formula	system	functional	remark	result
near-interface V_Si for SiO₂ on polar-face 4H-SiC (model 3)	5.8 Å into the 4H-SiC from interface 1, the Si face, (0001), of 4H-SiC against SiO2, at a site bonded to 4 C, Fermi level at the VBM of 4H-SiC, against Si	r2SCAN meta-GGA	one site in one model; not checked against measurements	formation energy (charge -1) 8.58 eV; formation energy (charge -2) 10.69 eV; formation energy (charge -3) 13.25 eV; formation energy (charge -4) 16.28 eV
interstitial-type O defect near the boundary of non-crystalline HfO₂ on non-crystalline SiO₂	1.0 Å into the amorphous HfO2 from interface 2, bonded to 2 Hf + 1 O at charge +2, bonded to 2 Hf + 1 Si at charge -2, Fermi level at the VBM of amorphous HfO2, against O2 molecules	r2SCAN meta-GGA	one site in one model; not checked against measurements	formation energy (charge +2) -0.13 eV; formation energy (charge +1) 0.51 eV
SiH₃SiHSiH₃ adsorbed on the Si-terminated TaSi₂(101̄2) surface pre-covered by 7.9 Br nm⁻²	simulation cell of 1.53 nm² in the surface plane	RPBE//rev-vdW-DF2	the same calculation in rev-vdW-DF2 missed its lab check on clean surfaces; the surface itself rearranges; an adsorbed state may be short-lived; the layer has a lower arrangement that the search missed; may include a further rebuilding of the surface	formation energy (against SiH4(g) and H2(g)) 1.99 eV
H(ads) on Rh(211) precovered with acac (C5H7O2) at 2.2 ligands/nm²	1.78 nm² cell, acac: acetylacetonate	rev-vdW-DF2	this method missed its lab check on clean surfaces	formation energy (against H2(g)) -0.43 eV
CH₃CHCH on Ir(100)	-	rev-vdW-DF2	this method missed its lab check; some starts fell apart, so it may be short-lived	formation energy (against CH4(g) and H2(g)) 1.50 eV
one extra water molecule, undissociated or as two hydroxyl groups, in amorphous Ga-Zn oxide with Ga:Zn = 1:2	mean of sites beside voids, Fermi energy at the conduction band bottom, against gas-phase H₂O	r2SCAN meta-GGA	a learned potential made the glass; not checked against measurements, and a related check on crystals missed; without dispersion	formation energy (charge 0, as two hydroxyls) -1.40 eV; formation energy (charge 0, as a whole molecule) -0.98 eV
O adatom on Ru(101̄5) precovered with 8.9 O atoms per nm²	simulation cell of 1.69 nm² in the surface plane	RPBE//rev-vdW-DF2	the same calculation in rev-vdW-DF2 missed its lab check on clean surfaces; the layer rearranges into a lower form than its reference; the search may have missed a lower arrangement of the layer	formation energy (against H2O(g) and H2(g)) 0.83 eV
interstitial oxygen in amorphous indium zinc oxide (In:Zn = 2:1)	site hosting a peroxo group at defect charge 0, each O bound to two In (2.21, 2.37 Å for one and 2.18, 2.18 Å for the other), Fermi level at the bottom of the conduction band, with respect to 1/2 O₂	HSE06 hybrid DFT	a learned potential made the glass; not checked against measurements, and a related check on crystals missed; one site in one model; includes a lasting rearrangement of the glass	formation energy (charge 0) 0.66 eV; formation energy (charge -2) -0.50 eV